Relaxed structures from a DFT study of the ligand transfer F* + SnCl2 → Cl* + SnFCl, which hands Cl to a top Zn atom (originally bonded to 4 F and 1 O) on fluorinated wurtzite ZnO(10-10), with 11.9 F per nm²

They can include metastable forms and reference structures, such as a clean host or a free molecule. Learned potentials proposed many of the starting structures, and made any amorphous part.

A slab (Cl2F32O48SnZn64), relaxed in r2SCAN+rVV10 with the first 72 atoms held:
147
Lattice="12.232 0 0 -5.4269 10.9622 0 0 0 30" pbc="T T F"
F 7.604 2.604 6
F 3.189 5.344 6
F -1.225 8.085 6
F 6.592 10.825 6
F 5.708 0.108 6.566
F 1.293 2.848 6.566
F 9.11 5.589 6.566
F 4.696 8.329 6.566
Zn 0.763 1.065 7.164
Zn 8.58 3.806 7.164
Zn 4.166 6.546 7.164
Zn -0.249 9.287 7.164
Zn 6.806 1.475 7.353
Zn 2.391 4.216 7.353
Zn -2.023 6.957 7.353
Zn 5.794 9.697 7.353
O 2.419 0.333 7.753
O 10.237 3.073 7.753
O 5.822 5.814 7.753
O 1.407 8.554 7.753
F 8.484 0.379 7.923
F 4.069 3.119 7.923
F -0.345 5.86 7.923
F 7.472 8.6 7.923
O 11.643 0.29 8.563
Zn 10.093 1.431 8.645
O 7.228 3.031 8.563
Zn 5.678 4.171 8.645
O 2.813 5.771 8.563
Zn 1.264 6.912 8.645
O -1.601 8.512 8.563
Zn -3.151 9.652 8.645
Zn 3.641 1.34 8.679
Zn -0.774 4.081 8.679
Zn 7.043 6.822 8.679
Zn 2.629 9.562 8.679
F 5.519 0.695 8.988
F 1.105 3.436 8.988
F 8.922 6.176 8.988
F 4.507 8.917 8.988
Zn 12.2 0.006 10.413
Zn 7.785 2.747 10.413
Zn 3.371 5.487 10.413
Zn -1.044 8.228 10.413
O 9.46 1.704 10.505
O 5.045 4.444 10.505
O 0.63 7.185 10.505
O -3.784 9.925 10.505
O 3.331 1.725 10.573
O -1.083 4.466 10.573
O 6.734 7.206 10.573
O 2.319 9.947 10.573
Zn 6.114 0.017 10.766
Zn 1.699 2.757 10.766
Zn -2.716 5.498 10.766
Zn 5.102 8.238 10.766
Zn 9.171 0.023 11.44
Zn 10.832 2.724 11.447
Zn 4.756 2.763 11.44
Zn 0.342 5.504 11.44
Zn 6.417 5.465 11.447
Zn -4.073 8.244 11.44
Zn 2.002 8.205 11.447
Zn -2.412 10.946 11.447
O 0.27 1.677 11.48
O 6.446 1.766 11.519
O 8.087 4.417 11.48
O 2.031 4.507 11.519
O -2.384 7.247 11.519
O 3.673 7.158 11.48
O -0.742 9.898 11.48
O 5.433 9.988 11.519
O 8.655 0.409 13.306
Zn 0.801 1.326 13.35
O 10.292 3.045 13.333
O 4.256 3.095 13.325
Zn 8.613 4.094 13.348
O 5.88 5.751 13.316
O -0.187 5.854 13.303
O 1.466 8.528 13.334
O 7.605 8.552 13.289
Zn -0.207 9.567 13.339
O 2.49 0.284 13.361
Zn 6.981 1.438 13.381
Zn 2.604 4.155 13.37
Zn 4.228 6.814 13.35
Zn -1.849 6.9 13.373
Zn 5.979 9.647 13.387
Zn -0.475 4.087 14.036
Zn 2.932 9.596 14.01
Zn 3.895 1.378 14.124
Zn 7.249 6.861 14.141
O 1.179 3.077 14.215
O 8.94 5.86 14.219
O 4.556 8.564 14.215
O 5.551 0.34 14.256
O 11.687 0.347 14.34
O 7.253 3.105 14.336
O 2.88 5.81 14.335
O -1.578 8.592 14.333
Zn 10.016 1.37 14.42
Zn 5.559 4.134 14.437
Zn 1.205 6.822 14.352
Zn -3.303 9.561 14.38
F -1.136 4.599 15.85
F 2.441 10.207 15.828
F 6.335 7.025 15.901
F 3.397 2.025 15.966
Zn 1.519 2.693 16.105
Zn 9.274 5.46 16.084
Zn -0.941 8.275 16.123
O -4.104 9.544 16.105
Zn 0.571 10.927 16.085
Zn 0.135 0.031 16.229
Zn 7.96 2.859 16.166
O 0.557 7.038 16.155
Zn 4.735 8.252 16.152
O 9.49 1.708 16.268
O 4.979 4.451 16.271
Zn 3.459 5.649 16.251
F 6.403 1.736 16.835
F 1.889 4.476 16.926
F -2.381 7.146 16.944
F 5.253 9.985 16.925
O 0.255 1.72 17.014
O 3.344 7.366 17.009
O 8.064 4.495 17.063
O -0.051 9.573 17.219
Zn 0.198 5.566 17.316
Zn 9.114 0.213 17.534
Zn 4.793 2.889 17.492
Zn 6.427 5.353 17.539
Zn 1.712 8.306 17.457
Zn 10.874 2.527 17.606
Zn -3.97 8.389 17.568
F -0.78 4.283 18.326
F 7.165 7.048 18.32
F 2.55 9.904 18.343
F 4.232 1.268 18.387
F -2.712 9.329 18.712
Zn -1.045 10.328 18.722
F 9.938 1.379 18.847
F 5.53 4.132 18.785
F 0.624 6.975 18.794
Sn -0.689 7.126 20.54
Cl -0.075 9.666 20.633
Cl 1.102 6.549 21.965

A slab (Cl2F32O48SnZn64), relaxed in r2SCAN+rVV10 with the first 72 atoms held:
147
Lattice="12.232 0 0 -5.4269 10.9622 0 0 0 30" pbc="T T F"
F 7.604 2.604 6
F 3.189 5.344 6
F -1.225 8.085 6
F 6.592 10.825 6
F 5.708 0.108 6.566
F 1.293 2.848 6.566
F 9.11 5.589 6.566
F 4.696 8.329 6.566
Zn 0.763 1.065 7.164
Zn 8.58 3.806 7.164
Zn 4.166 6.546 7.164
Zn -0.249 9.287 7.164
Zn 6.806 1.475 7.353
Zn 2.391 4.216 7.353
Zn -2.023 6.957 7.353
Zn 5.794 9.697 7.353
O 2.419 0.333 7.753
O 10.237 3.073 7.753
O 5.822 5.814 7.753
O 1.407 8.554 7.753
F 8.484 0.379 7.923
F 4.069 3.119 7.923
F -0.345 5.86 7.923
F 7.472 8.6 7.923
O 11.643 0.29 8.563
Zn 10.093 1.431 8.645
O 7.228 3.031 8.563
Zn 5.678 4.171 8.645
O 2.813 5.771 8.563
Zn 1.264 6.912 8.645
O -1.601 8.512 8.563
Zn -3.151 9.652 8.645
Zn 3.641 1.34 8.679
Zn -0.774 4.081 8.679
Zn 7.043 6.822 8.679
Zn 2.629 9.562 8.679
F 5.519 0.695 8.988
F 1.105 3.436 8.988
F 8.922 6.176 8.988
F 4.507 8.917 8.988
Zn 12.2 0.006 10.413
Zn 7.785 2.747 10.413
Zn 3.371 5.487 10.413
Zn -1.044 8.228 10.413
O 9.46 1.704 10.505
O 5.045 4.444 10.505
O 0.63 7.185 10.505
O -3.784 9.925 10.505
O 3.331 1.725 10.573
O -1.083 4.466 10.573
O 6.734 7.206 10.573
O 2.319 9.947 10.573
Zn 6.114 0.017 10.766
Zn 1.699 2.757 10.766
Zn -2.716 5.498 10.766
Zn 5.102 8.238 10.766
Zn 9.171 0.023 11.44
Zn 10.832 2.724 11.447
Zn 4.756 2.763 11.44
Zn 0.342 5.504 11.44
Zn 6.417 5.465 11.447
Zn -4.073 8.244 11.44
Zn 2.002 8.205 11.447
Zn -2.412 10.946 11.447
O 0.27 1.677 11.48
O 6.446 1.766 11.519
O 8.087 4.417 11.48
O 2.031 4.507 11.519
O -2.384 7.247 11.519
O 3.673 7.158 11.48
O -0.742 9.898 11.48
O 5.433 9.988 11.519
O 2.485 0.29 13.342
O 8.639 0.357 13.298
Zn 0.809 1.341 13.347
O 4.235 3.122 13.304
Zn 8.651 4.067 13.338
O -0.204 5.832 13.318
O 5.888 5.791 13.325
Zn 4.225 6.852 13.338
O 1.451 8.5 13.307
O 7.656 8.588 13.335
Zn -0.22 9.536 13.344
Zn 7.006 1.44 13.382
O 10.315 3.011 13.37
Zn 2.569 4.158 13.362
Zn -1.856 6.892 13.389
Zn 5.993 9.654 13.376
Zn 3.946 1.355 14.044
Zn 7.352 6.824 14.055
Zn 2.848 9.604 14.08
O 5.584 0.324 14.172
O 1.133 3.102 14.209
Zn -0.533 4.12 14.154
O 2.816 5.864 14.247
O 4.534 8.608 14.202
O 7.274 3.128 14.32
O 8.988 5.787 14.294
O 11.703 0.353 14.357
Zn 9.981 1.32 14.442
Zn 5.58 4.107 14.37
Zn 1.116 6.864 14.385
O -1.55 8.539 14.369
Zn -3.221 9.586 14.431
F 3.354 1.976 15.824
F 6.582 7.235 15.851
F 2.031 9.725 15.891
F -1.016 4.729 16.027
O 9.152 1.387 16.149
Zn 1.53 2.761 16.063
Zn 3.42 5.673 16.069
Zn 4.833 8.342 16.095
Zn 0.44 10.944 16.083
Zn 0.098 0.115 16.214
Zn 7.906 2.783 16.184
O 4.953 4.493 16.187
Zn 9.358 5.383 16.182
Zn -0.889 8.308 16.248
O 0.66 7.151 16.253
O -3.789 9.88 16.266
F 6.094 1.875 16.546
F 1.963 4.534 16.835
F 5.418 9.976 16.918
F -2.507 7.184 16.962
O -0.832 10.008 17.033
O 7.871 4.545 17.053
O 3.77 7.201 17.088
O 0.551 1.671 17.167
Zn 6.173 5.63 17.251
Zn 4.693 2.992 17.457
Zn 2.159 8.199 17.52
Zn -4.08 8.447 17.559
Zn -2.426 10.869 17.617
Zn 0.512 5.811 17.651
Zn 9.237 0.42 17.796
F 9.922 3.475 18.118
F 3.627 1.663 18.301
F 7.075 7.057 18.293
F 2.919 9.78 18.325
Zn -0.624 2.482 18.39
F 5.738 4.207 18.695
F 1.115 7.257 18.825
F -3.307 9.646 18.855
F 10.673 0.928 18.987
Cl 7.554 1.703 19.1
Sn 8.176 4.138 19.176
Cl 0.207 4.371 19.355

A slab (Cl2F32O48SnZn64), relaxed in r2SCAN+rVV10 with the first 72 atoms held:
147
Lattice="12.232 0 0 -5.4269 10.9622 0 0 0 30" pbc="T T F"
F 7.604 2.604 6
F 3.189 5.344 6
F -1.225 8.085 6
F 6.592 10.825 6
F 5.708 0.108 6.566
F 1.293 2.848 6.566
F 9.11 5.589 6.566
F 4.696 8.329 6.566
Zn 0.763 1.065 7.164
Zn 8.58 3.806 7.164
Zn 4.166 6.546 7.164
Zn -0.249 9.287 7.164
Zn 6.806 1.475 7.353
Zn 2.391 4.216 7.353
Zn -2.023 6.957 7.353
Zn 5.794 9.697 7.353
O 2.419 0.333 7.753
O 10.237 3.073 7.753
O 5.822 5.814 7.753
O 1.407 8.554 7.753
F 8.484 0.379 7.923
F 4.069 3.119 7.923
F -0.345 5.86 7.923
F 7.472 8.6 7.923
O 11.643 0.29 8.563
Zn 10.093 1.431 8.645
O 7.228 3.031 8.563
Zn 5.678 4.171 8.645
O 2.813 5.771 8.563
Zn 1.264 6.912 8.645
O -1.601 8.512 8.563
Zn -3.151 9.652 8.645
Zn 3.641 1.34 8.679
Zn -0.774 4.081 8.679
Zn 7.043 6.822 8.679
Zn 2.629 9.562 8.679
F 5.519 0.695 8.988
F 1.105 3.436 8.988
F 8.922 6.176 8.988
F 4.507 8.917 8.988
Zn 12.2 0.006 10.413
Zn 7.785 2.747 10.413
Zn 3.371 5.487 10.413
Zn -1.044 8.228 10.413
O 9.46 1.704 10.505
O 5.045 4.444 10.505
O 0.63 7.185 10.505
O -3.784 9.925 10.505
O 3.331 1.725 10.573
O -1.083 4.466 10.573
O 6.734 7.206 10.573
O 2.319 9.947 10.573
Zn 6.114 0.017 10.766
Zn 1.699 2.757 10.766
Zn -2.716 5.498 10.766
Zn 5.102 8.238 10.766
Zn 9.171 0.023 11.44
Zn 10.832 2.724 11.447
Zn 4.756 2.763 11.44
Zn 0.342 5.504 11.44
Zn 6.417 5.465 11.447
Zn -4.073 8.244 11.44
Zn 2.002 8.205 11.447
Zn -2.412 10.946 11.447
O 0.27 1.677 11.48
O 6.446 1.766 11.519
O 8.087 4.417 11.48
O 2.031 4.507 11.519
O -2.384 7.247 11.519
O 3.673 7.158 11.48
O -0.742 9.898 11.48
O 5.433 9.988 11.519
O 2.482 0.287 13.344
O 8.673 0.399 13.312
Zn 0.804 1.327 13.343
O 10.305 3.039 13.335
O 4.264 3.133 13.315
O 5.881 5.764 13.349
O -0.169 5.888 13.305
Zn 4.207 6.812 13.345
O 1.482 8.521 13.342
O 7.645 8.588 13.322
Zn -0.221 9.518 13.331
Zn 6.99 1.424 13.383
Zn 2.585 4.147 13.368
Zn 8.618 4.066 13.353
Zn -1.856 6.893 13.379
Zn 5.976 9.629 13.373
Zn 3.94 1.362 14.03
Zn -0.508 4.135 14.031
O 5.557 0.302 14.148
Zn 7.329 6.832 14.064
Zn 2.891 9.625 14.071
O 1.125 3.097 14.18
O 8.975 5.808 14.237
O 4.53 8.57 14.208
O 11.69 0.33 14.331
O 2.823 5.831 14.312
O -1.571 8.551 14.348
Zn 10.012 1.375 14.424
O 7.287 3.082 14.35
Zn 5.602 4.092 14.442
Zn 1.149 6.872 14.419
Zn -3.252 9.585 14.426
F 3.272 2.093 15.758
F -1.025 4.776 15.855
F 6.656 7.354 15.87
F 2.291 10.296 15.863
Zn 1.402 2.728 16.065
Zn 9.316 5.4 16.134
Zn 4.824 8.221 16.098
Zn 0.399 10.912 16.067
Zn 0.061 0.041 16.192
Zn 3.401 5.604 16.16
Zn -0.946 8.309 16.21
O 9.514 1.672 16.271
Zn 7.882 2.732 16.258
O 4.965 4.477 16.295
O 0.635 7.195 16.284
O -3.832 9.832 16.276
F 5.956 1.879 16.383
F 1.831 4.503 16.879
F -2.539 7.207 16.895
F 5.258 9.967 16.869
O 7.999 4.464 17.017
O 0.296 1.682 17.076
O 3.668 7.198 17.097
O -0.833 9.98 17.055
Zn 4.526 2.855 17.363
Zn 6.367 5.34 17.408
Zn 0.229 5.665 17.496
Zn 8.044 8.317 17.511
Zn 8.991 0.165 17.567
Zn 10.851 2.352 17.652
Zn 2.019 7.963 17.677
Zn -2.481 10.71 17.667
F 3.375 1.586 18.199
F 7.619 1.654 18.188
F 6.953 6.958 18.316
F 2.545 9.684 18.326
Cl -1.201 4.38 18.711
F 5.738 3.75 18.753
F -3.389 9.472 18.844
F 10.128 1.044 18.889
F 1.111 6.733 18.852
Sn 7.274 2.711 19.965
Cl 5.65 1.07 20.514
